The interstitial-substitutional B-F pair, with F replacing Mo and displaced from the ideal lattice site, in Mo [Im3̄m] (supercell of 108 sites, d(B–F) = 3.09 Å, 2 host neighbors in common, CN(B–Mo) = 6, CN(F–Mo) = 5) was studied in PBEsol on rescaled r2SCAN geometries (remark: not checked against measurements; may include binding to the vacancy beside F; the interaction reaches far, so further shells and periodic images may matter), where its binding energy Eb (positive values indicate an attractive interaction) equals 0.168 eV.

The C_i-N_i defect pair in Ru [P6₃/mmc] (supercell of 96 sites, pair distance 3.53 Å, 1 shared host neighbour, C with 6 and N with 6 neighbouring Ru) was studied in DFT-r2SCAN (remark: not checked against measurements), where its binding energy Eb (positive values indicate an attractive interaction) equals -0.100 eV.